Simulation summary

## AgZn₃(112) surface (space group P4̄m2)
DFT (r2SCAN) results
surface energy: 0.98 J/m2

## Fe₄CoNi₂(213̄7) surface (space group R3̄m)
DFT (r2SCAN) results
surface energy: 2.50 J/m2

## CsCu₃S₃(111) surface (space group Pm3̄n)
DFT (r2SCAN) results
surface energy: 0.37 J/m2

## Pd₇Zn₃(105) surface (space group P4/mmm)
DFT (LDA) results
surface energy: 1.75 J/m2

## LaSiN₂H(210) surface (space group Pca2₁)
DFT (PBEsol) results
surface energy: 1.32 J/m2

## Hf₂TiPt₃Zn₃(131) surface (space group Cmcm)
DFT (PBEsol) results
surface energy: 1.90 J/m2

## V3SbO10 (space group P4/n), (112) surface
r2SCAN+rVV10 results
surface energy: 0.60 J/m2

## Sr₃PbO₄(112̄3) surface (space group R3m)
DFT (r2SCAN) results
remark: may be polar
surface energy: 0.78 J/m2

## CdZnP4 (space group Pc), (010) surface
DFT (r2SCAN) results
surface energy: 0.83 J/m2

## Rb₃ReO₅(100) surface (space group P2₁)
DFT (r2SCAN) results
surface energy: 0.22 J/m2

## Bi4(O2)F10 (space group P-1), (010) surface
r2SCAN+rVV10 results
surface energy: 0.49 J/m2

## Pt₂Ga₂Al(0001) surface (space group P3̄m1)
DFT (r2SCAN) results
surface energy: 1.27 J/m2

## BaPo(112̄8) surface (space group P6₃/mmc)
r2SCAN+rVV10 results
surface energy: 0.50 J/m2

## Li₂MgCrRe₂B₆P₁₂(113) surface (space group Cmc2₁), treated as non-magnetic
DFT (r2SCAN) results
remark: may be polar
surface energy: 1.76 J/m2

## LaCu₃O₄(211) surface (space group Pm3̄n)
DFT (r2SCAN) results
surface energy: 0.75 J/m2

## Sc3NbBe4Si4 (space group P-3m1), (10-14) surface
DFT (r2SCAN) results
surface energy: 1.74 J/m2

## MnP-type NiGe(011) surface, treated as non-magnetic
DFT (r2SCAN) results
surface energy: 1.32 J/m2

## ZnSnO₂(010) surface (space group Pca2₁)
r2SCAN+rVV10 results
surface energy: 0.19 J/m2

## LiBiS₂(0001) surface (space group R3̄m)
DFT (r2SCAN) results
surface energy: 0.32 J/m2

## Sc₂TcNi(211) surface (space group P4/mmm)
DFT (r2SCAN) results
surface energy: 1.73 J/m2

## ZnAl₂GeN₄(100) surface (space group I4̄)
DFT (r2SCAN) results
surface energy: 3.15 J/m2

## Sc3GaZr3O12 (space group R3), (0001) surface
DFT (r2SCAN) results
surface energy: 1.12 J/m2

## orthorhombic ZnGeN₂(320) surface
r2SCAN+rVV10 results
remark: may be polar
surface energy: 2.24 J/m2

## K₂TlAsTe₃(201) surface (space group P2₁3)
r2SCAN+rVV10 results
surface energy: 0.32 J/m2

## ScNbB₄(0001) surface (space group P6/mmm)
DFT (r2SCAN) results
surface energy: 3.47 J/m2

## YTa2C3 (space group P-3m1), (01-12) surface
DFT (r2SCAN) results
surface energy: 1.41 J/m2

## Be₂Si₂C₃(0001) surface (space group R3m)
DFT (r2SCAN) results
remark: may be polar
surface energy: 2.64 J/m2

## MnSiN₂(110) surface (space group Pna2₁)
DFT (r2SCAN) results
remark: may be polar
surface energy: 2.04 J/m2

## rhombohedral BiAlO3 (space group R3c), (0001) surface
DFT (r2SCAN) results
surface energy: 1.14 J/m2

## Tl₂SiTe₄(001) surface (space group Pnma)
r2SCAN+rVV10 results
remark: perhaps lowered by a distortion
surface energy: 0.31 J/m2

## W₇N(110) surface (space group I4/m)
DFT (r2SCAN) results
surface energy: 3.31 J/m2

## LaAcO₂Te(010) surface (space group Cmcm)
r2SCAN+rVV10 results
remark: may be polar
surface energy: 1.73 J/m2